Ca<sub>4</sub>AuGa<sub>3</sub> in Pmm2 by DFT-r2SCAN => formation energy -0.6 eV atom⁻¹